Simulation summary

At the DFT (PBEsol) level, rhombohedral Sn4GeSeTe4 (space group R3m) (+1.2% biaxial strain in the (0001) plane) shows a strain normal to the (0001) plane of -1.312 %.
According to r2SCAN meta-GGA, Ni3B (space group Pnma) (-1.2% uniaxial strain along [010]) has a density of states within about 0.4 eV of the Fermi level of 0.841 states/eV per atom, an energy relative to the unstrained cell of 0.970 meV/atom and a uniaxial stress, positive in tension of -2.778 GPa.
According to r2SCAN meta-GGA, cubic ZrPdSn (space group F-43m) (+1.5% biaxial strain in the (111) plane) has a lowest optical phonon at the zone centre (negative if imaginary) of 165.8 cm⁻¹.
According to PBE+U, MgZn3Fe8O16 (space group P-4m2) has a formation energy of -1.84 eV per atom.